Simulation summary

At the DFT (PBEsol) level, the neutral Zn(In) defect in Mg5Zn2In (Fmmm, No. 69) (32-atom simulation cell) shows a density of states within about 0.4 eV of the Fermi level of 0.381 states/eV per atom.
At the DFT (r2SCAN) level, ordered TaVSi2As1.5P0.5 (I4mm, No. 107) shows a volume of 15 Å³/atom.
According to DFT (r2SCAN), Nb3VMo2Si2 (Pmm2, No. 25) has a mean distance from Nb to its 14 nearest neighbours of 2.884 Å.
At the rVV10 level, the Ni(Ge) defect in orthorhombic copper germanate (Pmma, No. 51) (on 1 of 6 sublattice sites) (remark: not the ground state) shows a net spin moment of the cell of 2 μB and a largest spin moment on one atom of 1.505 μB.
At the rev-vdW-DF2 level, Pt5PdTe4S8 (P1, No. 1) shows a formation energy of -0.4 eV/atom.
According to DFT (PBEsol), Sc3Cu3Se4S2 (Cm, No. 8) (remark: doubtful) has an electron effective mass of 0.64 m_e.
At the DFT (PBEsol) level, the (100) facet of AgSbSe3 (C2/m, No. 12) (film 20.4 angstroms in thickness) shows a work function of 5.2 eV.
At the BEEF-vdW level, a (11-20) film of Co3Cu (about 7 Å thick ({110} on the underlying cubic axes)) shows a density of states within about 0.2 eV of the Fermi level of 1.007 states/eV per atom, a spin polarisation near the Fermi level of -69.91 % and a largest spin moment on one atom of 1.805 μB.
At the hybrid DFT (HSE06) level, a thin (010)-oriented layer of AcLaS4 (approximately 8 Å thick, indexed in the unit cell of the ordered structure) shows an electron affinity of 2.4 eV.
At the SevenNet-l3i5 (machine-learned potential) level, Cs6Ag3AuI2 (C2) shows a volume of 58 Å³/atom.
According to DFT (PBEsol), a neutral Ge vacancy (4-fold site) in Zr2Ge3SiN8 (Imm2) (28-atom cell, from the pure elements) (remark: doubtful: the cell, or its vacuum, may be too small for this result) has a formation energy of 6.5 eV.
According to hybrid DFT (HSE06), the Ge(Ta) defect in α-tantalum hemicarbide (P-3m1, No. 164) (on 1 of 18 sublattice sites) (remark: doubtful: it includes the strain energy of another functional's geometry) has a substitution energy of 3.8 eV.